{"formula": "MoCoB", "sg": "#62", "xc": "a learned potential, on slabs that it relaxed and DFT didn't", "mean surface energy of the equilibrium shape, from slabs that a learned potential relaxed and DFT didn't [J/m²]": 3.69, "share of the equilibrium shape on its main form of face, from slabs that a learned potential relaxed and DFT didn't [%]": 28, "flatness of the equilibrium shape, from slabs that a learned potential relaxed and DFT didn't": 1.02, "elongation of the equilibrium shape, from slabs that a learned potential relaxed and DFT didn't": 1.01, "sphericity of the equilibrium shape, from slabs that a learned potential relaxed and DFT didn't": 0.97}